Calculated properties

Calculations on an ordered monolayer of the carboxylic acid C3H6O2 (R-COOH → RCOO* + ½ H2, R = ethyl) on (100) face of bare copper (5.26 molecules/nm², 2 per cell) with optB88-vdW on rev-vdW-DF2 geometries (remark: not checked against measurements) yield a grafting energy per molecule from the vapour onto the ungrafted surface (favourable when negative) of -1.25 eV.

Calculations on the reaction Ga* + 3 F* + Hhfac(g) → Ga vacancy + GaF2(hfac)(g) + HF(g) at a top Ga atom (originally bonded to 5 F) on GaF3(01-12) at its fivefold site (2.01 nm² cell) with RPBE//r2SCAN+rVV10 (remark: r2SCAN+rVV10 missed its lab check on which materials etch) yield an energy of the overall reaction per atom removed of 1.78 eV.

Calculations on AlH2(2,4-pentanedionate) on NiAl(110) with Al/Ni termination (acac: acetylacetonate) with r2SCAN+rVV10//rev-vdW-DF2 (remark: the same calculation in rev-vdW-DF2 missed its lab check) yield an adsorption energy E_ads (negative = bound) of -2.39 eV and a ΔE_form (ref. Al(s), CH4(g), H2O(g), H2(g)) of 2.53 eV.

With PBEsol on HSE06 geometries, we obtain for a vacancy–Cl defect pair (v_C–Cl_C) in 4H-silicon carbide (space group P63mc, no. 186) (4H polytype, charge +2, spin 1/2, on the quasi-cubic site of C and the quasi-cubic site of C, about C1 symmetry, nucleus: Si with 4 C at 1.88 to 1.89 Å, 6.25 Å from the atom with the most spin) a spin density integrated over the atom's Voronoi cell of 0.014 electrons.